Simulation summary

Compound, Symmetry, Functional, Remark, Formation energy [eV atom⁻¹]
CuGeO₂, "P4/nmm, No. 129", rev-vdW-DF2, -, -0.88
ordered In₀.₅Al₀.₅Sb, "P3m1, No. 156", PBEsol, -, -0.08
VTaC, "P3̄m1, No. 164", MACE-MPA-0 (machine-learned potential), -, -0.53
Hf₂BiKO₆, "P4/mmm, No. 123", revTPSS, doubtful: it includes the strain energy of another functional's geometry, -2.65